First-principles data

MACE-MPA-0 (machine-learned potential) gives Hf4 Hg1 Pt4 Zn3 [P-1] a bulk modulus of 167 GPa.